DFT results

MgInAlO₄ (Imma) | r²SCAN+D3(BJ)-ATM | harmonic mean of the directional hole effective masses 1.434 m₀
AgCuHfSe3 (Cmcm) | r2SCAN meta-GGA | harmonic mean of the directional hole effective masses 0.441 m₀
AlGa₃O₄F₄ (P6̄m2) | DFT-LDA | harmonic mean of the directional hole effective masses 2.235 m₀
RhScAl2S6 (R-3) | DFT-LDA | harmonic mean of the directional hole effective masses 1.509 m₀
Cs₂Pb₂STe₂ (C2/m) | vdW-DF3-opt2 | harmonic mean of the directional hole effective masses 1.133 m₀
Pb₂Sb₂O₄IBr (Pm) | AM05 | harmonic mean of the directional hole effective masses 1.181 m₀ | alloy formation enthalpy from the P21/m parent compounds PbSbO₂I and PbSbO₂Br 2.705 meV per atom
In₃Ga₂Al₂As₇ (R3m) | r2SCAN meta-GGA | harmonic mean of the directional hole effective masses 0.122 m₀
CdAlSbSe (R3m) | TASK | harmonic mean of the directional hole effective masses 0.257 m₀
RbKNaTiOF₅ (Imm2) | r2SCAN meta-GGA (remark: doubtful) | harmonic mean of the directional hole effective masses 3.791 m₀
YAuOS (Cmme) | DFT (PBEsol) (remark: doubtful) | harmonic mean of the directional hole effective masses 0.284 m₀
Cs₃Ag₃P₂ (R3̄m) | r²SCAN+D3(BJ)-ATM+SOC | harmonic mean of the directional hole effective masses 1.134 m₀
In₂Ga₂P₂SbAs (P2) | r2SCAN meta-GGA (remark: doubtful: the gap is so narrow that the bands may be inverted) | harmonic mean of the directional hole effective masses 0.086 m₀
ScCu₂AlO₄ (P3̄m1) | r²SCAN+D3(BJ)-ATM (remark: doubtful) | harmonic mean of the directional hole effective masses 2.260 m₀
Li₂AlInSe₄ (I4̄) | r²SCAN+D4 | harmonic mean of the directional hole effective masses 0.663 m₀
Mg₂CdZnO₄ (I4̄2m) | DFT (PBEsol) | harmonic mean of the directional hole effective masses 0.693 m₀ | GH 35.18 GPa | Young's modulus (Voigt–Reuss–Hill average) 96.21 GPa | elastic constant C11 148.5 GPa | elastic constant C12 110.5 GPa
Al₂Sn₂Si₂O₁₁ (P1̄) | optB88-vdW | harmonic mean of the directional hole effective masses 3.237 m₀